DFT results

Al(Cu) Σ11 (113)/[1$\bar{1}$0] symmetric tilt grain boundary, fcc Al host with Cu at the boundary, solute concentration at the boundary of 1 atom/0.93 nm² by DFT (PBEsol) (remark: the same calculation in r2SCAN missed its lab check) -> solute segregation energy to the lowest-energy site from a substitutional site in bulk Al (negative if bound) -0.06 eV